DFT results

formula, symmetry, system, theory, remark, isotropic hfcc a(³¹P) [MHz], b(³¹P) (A∥ = a + 2b) [MHz]
zinc blende GaP, F4̄3m, "phosphorus interstitial (Pᵢ), charge 0, spin 1/2, about Cs symmetry, nucleus: P with 4 Ga at 2.36 to 2.39 Å, 3.12 Å from the atom with the most spin, mean of 2 alike", DD-PBE0 on HSE06 geometries, the isotropic part lacks core polarization, 112, 7.08